## monoclinic Al3YN4 (Cm), Mg atom occupying an Al lattice site, atomically ordered alloy, substitution at the 2a Wyckoff site, 4 neighbouring N atoms, average site–N distance 1.95 Å
DD-RSH-CAM results
shortest Mg–N separation, defect charge +1: 2.03 Å
Δr(Mg) from the lattice site, q = +1: 0.54 Å
shortest Mg–N separation, defect charge -1: 2.04 Å
Δr(Mg) from the lattice site, q = -1: 0.05 Å